Formula  Symmetry  System  Method  Remark  Result
Ge₂ZrF₈  C2/m, monoclinic  -  rVV10  -  hole mass (harmonic mean over directions) 1.370 m_e
GaIn₇Se₅S₃  Pm, monoclinic  2D form, 2-layer stack  r2SCAN+D3(BJ)  -  hole mass (harmonic mean over directions) 3.693 m_e
Na₃Sr₂CaSb₂Bi  Amm2, orthorhombic  -  r2SCAN  -  hole mass (harmonic mean over directions) 0.325 m_e
InCdAgS₃  Cm, monoclinic  -  EV93  doubtful  hole mass (harmonic mean over directions) 1.114 m_e
GaAl₃Ba₂Se₈  Pm, monoclinic  -  PBEsol  -  hole mass (harmonic mean over directions) 0.803 m_e; shear modulus (Hill average) 17.11 GPa; Young's modulus (Hill average) 43.29 GPa; highest zone-centre vibration of the computed cell 421.0 cm⁻¹; energy of mixing from BaGa2Se4 and BaAl2Se4 in the Cccm structure 0.636 meV/atom; Poisson's ratio (Hill average) 0.265
Y₄N₂STeSe  Cm, monoclinic  -  r2SCAN  doubtful  hole mass (harmonic mean over directions) 0.466 m_e
Lu2Ge2O7  C2/m  -  r2SCAN  doubtful  hole mass (harmonic mean over directions) 2.750 m_e
TlLi₂AsSe₂S₂  Fmm2, orthorhombic  -  MS-PBEl  doubtful: it relaxed to a cell whose proportions differ from the given one's by over 8%  hole mass (harmonic mean over directions) 0.518 m_e; energy of mixing from Li2TlAsS4 and Li2TlAsSe4 in the I-42m structure 4.036 meV/atom